With DFT-r2SCAN, we obtain for InIr5Ta4 (Pmmm) a ΔHf of -0.55 eV atom⁻¹.
With r²SCAN+rVV10, we obtain for LiAuThTe3 (Cmcm) a convex hull distance ΔE_hull of 39 meV per atom, an E_coh per atom of 4.21 eV atom⁻¹, a theoretical density of 7.54 g/cm³ and an E_form (SOC) of -0.995 eV atom⁻¹.
With DFT-r2SCAN, we obtain for V4O5(AsO4)2 (P1) a splitting between the top valence band and the next same-spin band of 0.06 eV.
With r²SCAN shifted to the HSE06 gap, we obtain for TaKSi3O9 (P-6c2) a long-wavelength refractive index of 1.65, an ion-clamped dielectric constant of 2.71, a 589 nm refractive index of 1.67, a zero-frequency electronic birefringence Δn(0) of 0.026, an optical anisotropy Δn (589 nm) of 0.029 and a reciprocal dispersive power of 50.
Calculations on YRbO2 (R-3m) with DFT-r2SCAN yield an average QTAIM charge of Rb of 0.81 e, an average QTAIM charge of Y of 2.17 e and an average QTAIM charge of O of -1.49 e.
Calculations on GdAcO3 (Pnma) with DFT-r2SCAN yield a splitting between the top valence band and the next same-spin band of 0.00 eV.
With DFT-HSE06, we obtain for C12H11FeNO5S (P-1) a calculated VBM–CBM gap of 3.90 eV.
With DFT-r2SCAN, we obtain for VCoPt3 (C2/c) a density of states at the Fermi level with spin-orbit coupling of 0.72 per eV per atom and an atomization energy per atom with SOC of 5.32 eV atom⁻¹.